- unpassivated Si(111) surface in the 2×2 adatom–rest-atom structure, Si atom (in Cl3Si; bonded to 3 Cl, and to Si of the surface) of reacted SiCl4 (split into Cl3Si (on Si) and Cl (on Si)), adsorbed at a surface density of 0.65 × 10¹⁴ per cm²: PBEsol ΔSCF on r2SCAN+rVV10 geometries (remark: not checked against measurements; the real surface's full reconstruction is left out; other products may be lower) ΔBE(Si 2p3/2) vs. gas-phase SiCl4 (reference Si bonded to 4 Cl) -2.87 eV
- monoclinic HfO2, complex formed by substitutional Zr on the Hf site and substitutional C on the O site, charge +1, spin 1/2, on the O site with 3 Hf at a mean 2.08 Å, about C1 symmetry, nucleus: C with 1 O at 1.45 Å, 1 Zr at 2.14 Å and 1 Hf at 2.21 Å, part of the defect and with the most spin: PBEsol on HSE06 geometries isotropic HFCC for ¹³C 71.6 MHz, anisotropic ¹³C HFC A_aniso (A∥ = A_iso + 2A_aniso) 57.2 MHz, Voronoi spin population of the atom 0.650 electrons
- α-cristobalite SiO2(101) slab bearing 4.9 single silanols (≡Si-OH) per square nanometer of surface, band of the bend of CH bonded to two C and Hf (mixed with the Si-O stretch of OH bonded to Si; the 5th highest in wavenumber of 6 such; 5 modes per cell) at the reacting site after the step O-H* + HfCp2Cl2 → O-Hf(C5H5)2Cl* + HCl, simulation cell of 1.6 nm²: GGA-PBEsol (remark: not checked against measurements; the product may have lower forms) per-cell infrared absorption intensity for light polarized normal to the surface 13 km/mol
- gaseous Mg(NCO)2, name: bis(isocyanato)magnesium: binary-encounter-Bethe (BEB) theory on G0W0 levels//ωB97X-D3(BJ) (remark: not checked against measurements) total ionization cross section at an incident electron energy of 100 eV 11.6 Å², total ionization cross section at an incident electron energy of 200 eV 9.67 Å², total ionization cross section at an incident electron energy of 500 eV 5.91 Å², total ionization cross section at an incident electron energy of 1000 eV 3.64 Å²
- 4H-SiC, complex formed by substitutional P on the Si site and substitutional Al on the Si site, 4H polytype, 0 charge state, C1 symmetry: PBEsol at r2SCAN's lattice interatomic distance d_P–C from the defect P, averaged over 4 adjacent C atoms 1.814 angstrom
- reaction Hf(N(CH3)2)3Cp(g) + SiCl4(g) → HfSi(s) + 4 C2H4(g) + 3 HCN(g) + 4 HCl(g): optB88-vdW//rev-vdW-DF2 (remark: this method missed its lab check, putting depositions too far uphill) E_elec(products) − E_elec(reactants) 11.40 eV, Δ_rG at 200 °C, p_i = 1 bar for every gas 3.96 eV, Δ_rG at 300 °C, p_i = 1 bar for every gas 2.60 eV, Δ_rG at 400 °C, p_i = 1 bar for every gas 1.24 eV
- tetragonal HfSiO4 (I4_1/amd, #141), complex formed by substitutional Y on the Hf site and substitutional B on the Si site, defect charge of 0: r2SCAN meta-GGA q_Bader(O) for one atom 1.0 Å from the defect center -0.80 e, mean QTAIM charge q(O) of 2 atoms 2.3 Å from the centre of the defect -1.50 e, q_Bader(O) for one atom 2.5 Å from the defect center -0.81 e, mean QTAIM charge q(O) of 2 atoms 2.6 Å from the centre of the defect -1.47 e, q_Bader(Si) for one atom 2.6 Å from the defect center 3.19 e, q_Bader(O) for one atom 2.9 Å from the defect center -1.50 e
- pristine Ru(0001), band of the Mo-F stretch of F bonded to Mo and Ru (mixed with the skeletal bend at Mo bonded to five F and three Ru; skeletal bend at Ru bonded to F and 9 Ru; the lower in wavenumber of 2 such; one mode per cell) at the reacting site after the step MoF6 → MoF5* + F*, simulation cell of 1.0 nm²: GGA-PBEsol (remark: such values missed their lab check in r2SCAN+rVV10; the product may have lower forms) harmonic frequency 380 cm-1
- ordered Hf0.5Zr0.5O2 (Pc, #7), substitutional Y on the Hf site, polar orthorhombic phase, Hf and Zr in alternate (001) planes, charge +1, spin 1, about C1 symmetry, nucleus: Y with 7 O at 2.15 to 2.40 Å, part of the defect, 4.63 Å from the atom with the most spin: r2SCAN on HSE06 geometries (remark: a lower, rearranged state exists; the defect's images may have set the spin's place) Voronoi spin population of the atom 0.002 electrons
- c-BN, complex formed by a missing N atom and substitutional S on the N site, charge +1, spin 1/2, about Cs symmetry, nucleus: S with 4 B at 1.79 to 1.87 Å, part of the defect, 2.95 Å from the atom with the most spin: DD-PBE0 on HSE06 geometries (remark: a lower, rearranged state exists; the isotropic part lacks core polarization) isotropic ³³S hyperfine constant 8.86 MHz, ³³S axial hyperfine coupling constant b (where A∥ = a + 2b) 2.11 MHz
- germanium at the coincidence-lattice interface between the (110) face of Mo and the (0001) face of Ru, on the most compressed Mo site, 1 solute/1.05 nm², 15:16 surface cells, twisted by 24.7°, Ru strained by 3% and 0.9% in plane: r2SCAN meta-GGA (remark: not checked against measurements; an idealized interface, with no sites tried inside the Ru) E_seg vs. substitutional solute in bulk Mo (E_seg < 0: segregation favored) -0.32 eV
- amorphous In-Ga-Zn-O (In:Ga:Zn = 1:3:2), O atom (bonded to 2 Ga and 1 Zn; 4.00 Å from the defect) at an O vacancy with one H 2.6 Å away (charge -1; as H on metal; the missing O was bonded to 1 Ga and 3 Zn; the metals nearest to the vacant site are Ga at 1.5 Å, Zn at 1.7 Å, Zn at 1.8 Å, Zn at 3.0 Å and Ga at 3.3 Å): r2SCAN meta-GGA (remark: such values missed their lab check; a learned potential made the glass; metals trap two of the electrons, and in HSE06 such forms are almost never as stable as charge +1) oxygen-17 quadrupolar coupling C_Q 5.83 MHz, EFG tensor asymmetry 0.37